{"formula": "beta-trisilicon tetranitride", "case": "As on the N site (As_{N}), charge -1, spin 1/2, on the N site with 3 Si at a mean 1.74 Å, about C1 symmetry, nucleus: Si with 4 N at 1.70 to 1.73 Å, 4.75 Å from the atom with the most spin", "xc": "DD-PBE0 on HSE06 geometries", "remark": "this charge is never the stable one; the isotropic part lacks core polarization", "isotropic ²⁹Si hyperfine coupling a [MHz]": -70.3, "axial ²⁹Si hyperfine coupling b (A∥ = a + 2b) [MHz]": -3.42}
{"formula": "diamond cubic elemental silicon", "case": "B–N defect pair (B_{Si}–N_{Si}), charge -1, spin 1/2, about C3v symmetry, nucleus: Si with 4 Si at 2.36 Å, 5.59 Å from the atom with the most spin, mean of 3 alike", "xc": "PBEsol on HSE06 geometries", "remark": "sensitive to the k-mesh; the isotropic part lacks core polarization", "isotropic ²⁹Si hyperfine coupling a [MHz]": -23.6, "axial ²⁹Si hyperfine coupling b (A∥ = a + 2b) [MHz]": -1.04}
{"formula": "zinc-blende GeSi", "sg": "F-43m", "case": "vacancy–F defect pair (V_{Ge}–F_{i}), an ordered alloy, charge -1, spin 1, about Cs symmetry, nucleus: Si with 4 Ge at 2.40 to 2.42 Å, 2.42 Å from the atom with the most spin, mean of 2 alike, the higher in isotropic coupling's size of 2 such", "xc": "PBEsol on HSE06 geometries", "remark": "the isotropic part lacks core polarization", "isotropic ²⁹Si hyperfine coupling a [MHz]": -9.71, "axial ²⁹Si hyperfine coupling b (A∥ = a + 2b) [MHz]": -2.53}
{"formula": "α-quartz SiO2", "sg": "P3221", "case": "F on O's site next to a vacancy of Si, charge -2, spin 1/2, about C1 symmetry, nucleus: Si with 4 O at 1.60 to 1.65 Å, 1.6 Å from the atom with the most spin", "xc": "DD-PBE0 on HSE06 geometries", "remark": "HSE06, which gave the structure, may spread the hole too far; the isotropic part lacks core polarization", "isotropic ²⁹Si hyperfine coupling a [MHz]": 40.3, "axial ²⁹Si hyperfine coupling b (A∥ = a + 2b) [MHz]": -1.71}
{"formula": "4H-carborundum", "sg": "P6_3mc", "case": "interstitial B atom (B_{i}), 4H polytype, charge 0, spin 1/2, about Cs symmetry, nucleus: Si with 3 C at 1.86 to 1.89 Å and 1 B at 1.90 Å, 2.57 Å from the atom with the most spin", "xc": "r²SCAN on HSE06 geometries", "remark": "this charge is never the stable one; the isotropic part lacks core polarization", "isotropic ²⁹Si hyperfine coupling a [MHz]": -151, "axial ²⁹Si hyperfine coupling b (A∥ = a + 2b) [MHz]": -11.9}
{"formula": "monoclinic hafnium(IV) oxide", "sg": "P2_1/c", "case": "C–Si defect pair (C_{O}–Si_{Hf}), charge +1, spin 1/2, on the O site with 4 Hf at a mean 2.20 Å, about C1 symmetry, nucleus: Si with 3 O at 1.64 to 1.67 Å and 1 C at 1.85 Å, part of the defect, 1.85 Å from the atom with the most spin", "xc": "HSE06", "remark": "this charge is never the stable one; the isotropic part lacks core polarization", "isotropic ²⁹Si hyperfine coupling a [MHz]": 42.1, "axial ²⁹Si hyperfine coupling b (A∥ = a + 2b) [MHz]": -3.33}
{"formula": "sinoite (disilicon dinitride oxide)", "case": "oxygen divacancy (V_{O}–V_{O}), charge +1, spin 1/2, about Cs symmetry, nucleus: Si with 3 N at 1.69 to 1.70 Å, with the most spin, mean of 2 alike", "xc": "PBEsol on HSE06 geometries", "remark": "this charge is never the stable one; the isotropic part lacks core polarization", "isotropic ²⁹Si hyperfine coupling a [MHz]": -164, "axial ²⁹Si hyperfine coupling b (A∥ = a + 2b) [MHz]": -20.0}